With r²SCAN, we obtain for hexagonal ScRhAu [No. 194] an absorptive part of the interband relative permittivity at 0.5 eV of 56, an absorptive part of the interband relative permittivity at 0.75 eV of 25, an absorptive part of the interband relative permittivity at 1 eV of 11, an absorptive part of the interband relative permittivity at 1.25 eV of 18, an absorptive part of the interband relative permittivity at 1.5 eV of 21 and an absorptive part of the interband relative permittivity at 2 eV of 28.

With r²SCAN, we obtain for orthorhombic ScNi [No. 62] an absorptive part of the interband relative permittivity at 3 eV of 14 and an absorptive part of the interband relative permittivity at 5 eV of 6.7.

Calculations on tetragonal Ba2Pd4AgSb3 [No. 115] with r²SCAN yield an absorptive part of the interband relative permittivity at 3 eV of 7.8 and an absorptive part of the interband relative permittivity at 5 eV of 6.5.

With r²SCAN, we obtain for orthorhombic Ti2GaSi3 [No. 38] an absorptive part of the interband relative permittivity at 3 eV of 21 and an absorptive part of the interband relative permittivity at 5 eV of 18.

Calculations on SrPtBi3 [Pmn21] with r2SCAN+rVV10 yield an absorptive part of the interband relative permittivity at 3 eV of 13 and an absorptive part of the interband relative permittivity at 5 eV of 7.3.

Calculations on tetragonal LaPt3Si [No. 107] with r²SCAN yield an absorptive part of the interband relative permittivity at 3 eV of 15 and an absorptive part of the interband relative permittivity at 5 eV of 6.9.

Calculations on monoclinic Pt2RhTe6 [No. 12] with r2SCAN+rVV10 yield an absorptive part of the interband relative permittivity at 0.5 eV of 20, an absorptive part of the interband relative permittivity at 0.75 eV of 14, an absorptive part of the interband relative permittivity at 1 eV of 16, an absorptive part of the interband relative permittivity at 1.25 eV of 20, an absorptive part of the interband relative permittivity at 1.5 eV of 17 and an absorptive part of the interband relative permittivity at 2 eV of 19.

With r²SCAN, we obtain for tetragonal CaMg4Zn2 [No. 136] an absorptive part of the interband relative permittivity at 0.5 eV of 106, an absorptive part of the interband relative permittivity at 0.75 eV of 74, an absorptive part of the interband relative permittivity at 1 eV of 54, an absorptive part of the interband relative permittivity at 1.25 eV of 45, an absorptive part of the interband relative permittivity at 1.5 eV of 30 and an absorptive part of the interband relative permittivity at 2 eV of 14.

With r²SCAN, we obtain for hexagonal ErPdIn [No. 189] an absorptive part of the interband relative permittivity at 0.5 eV of 32, an absorptive part of the interband relative permittivity at 0.75 eV of 27, an absorptive part of the interband relative permittivity at 1 eV of 29, an absorptive part of the interband relative permittivity at 1.25 eV of 31, an absorptive part of the interband relative permittivity at 1.5 eV of 19 and an absorptive part of the interband relative permittivity at 2 eV of 14.

With r²SCAN, we obtain for orthorhombic Pd6ZnAl5 [No. 71] an absorptive part of the interband relative permittivity at 3 eV of 5.0 and an absorptive part of the interband relative permittivity at 5 eV of 5.1.

Calculations on rock-salt germanium(II) selenide with r²SCAN yield an absorptive part of the interband relative permittivity at 0.5 eV of 9.1, an absorptive part of the interband relative permittivity at 0.75 eV of 16, an absorptive part of the interband relative permittivity at 1 eV of 26, an absorptive part of the interband relative permittivity at 1.25 eV of 44, an absorptive part of the interband relative permittivity at 1.5 eV of 54 and an absorptive part of the interband relative permittivity at 2 eV of 72.

Calculations on trigonal Hf3ZrAs2P2 [No. 156] with r²SCAN yield an absorptive part of the interband relative permittivity at 0.5 eV of 50, an absorptive part of the interband relative permittivity at 0.75 eV of 40, an absorptive part of the interband relative permittivity at 1 eV of 34, an absorptive part of the interband relative permittivity at 1.25 eV of 29, an absorptive part of the interband relative permittivity at 1.5 eV of 24 and an absorptive part of the interband relative permittivity at 2 eV of 16.

With r²SCAN, we obtain for monoclinic Ca3Zn4Si2 [No. 12] an absorptive part of the interband relative permittivity at 3 eV of 7.8 and an absorptive part of the interband relative permittivity at 5 eV of 6.2.

With r²SCAN, we obtain for orthorhombic Sr3Ga2Si2 [No. 71] an absorptive part of the interband relative permittivity at 3 eV of 12 and an absorptive part of the interband relative permittivity at 5 eV of 7.2.

Calculations on tetragonal TaMnRu2 [No. 123] with r²SCAN yield an absorptive part of the interband relative permittivity at 3 eV of 31 and an absorptive part of the interband relative permittivity at 5 eV of 15.

With r²SCAN, we obtain for tetragonal Sr5PdAu2 [No. 140] an absorptive part of the interband relative permittivity at 0.5 eV of 49, an absorptive part of the interband relative permittivity at 0.75 eV of 41, an absorptive part of the interband relative permittivity at 1 eV of 40, an absorptive part of the interband relative permittivity at 1.25 eV of 26, an absorptive part of the interband relative permittivity at 1.5 eV of 21 and an absorptive part of the interband relative permittivity at 2 eV of 8.4.